First-principles data

- Ag$_4$CuCl$_5$ (space group R3m): HSE06 atomic volume 25.9 Å^3/atom
- ordered ScTe$_{0.75}$Se$_{0.25}$ (space group Cmmm), Imma-type order, 42% pairs of dissimilar atoms: MS-B86bl (remark: doubtful: it includes the strain energy of another functional's geometry) ΔH$_f$ -1.24 eV per atom
- InAl$_2$N$_2$P (space group P3m1): revTPSS D(E) averaged from about 0.2 eV below to about 0.2 eV above E$_F$ 0.071 states/eV per atom
- Tl2TeCl4I2 (space group I4/m): PBEsol B$_0$ 14 GPa
- CdZr$_3$N (space group Cmcm): MACE-MPA-0 (machine-learned potential) lowest zone-center optical phonon frequency (negative if imaginary) 74.72 cm⁻¹
- In4Al2PAs5 (space group P3m1): r²SCAN atomic volume 26.1 Å^3/atom
- Ta$_2$CrPd$_9$ (space group P4/mmm): PBEsol atomic volume 14.8 Å^3/atom
- ordered GaAs$_{0.375}$Sb$_{0.625}$ (space group R3m): PBEsol atomic volume 26.4 Å^3/atom